| Compound | Space group | Case | Method | Remark | Result |
|---|---|---|---|---|---|
| NiSnNb2O8 | C2/m, no. 12 | - | PBE+U | - | calculated Eg 2.94 eV |
| PtS2 | - | two-dimensional (2D) nanosheet, biaxial in-plane strain ε = +1.2% | rSCAN | - | elastic strain energy 3.499 meV per atom; mean normal membrane stress (tension positive) 1.389 N/m |
| K2MnS2 | Ibam, no. 72 | - | PBE0 | not the ground state | calculated Eg 3.60 eV |
| Ga2NP | P3m1 | - | PBE+D4 | - | density of states within about 0.2 eV of the Fermi energy 0.081 states/eV per atom |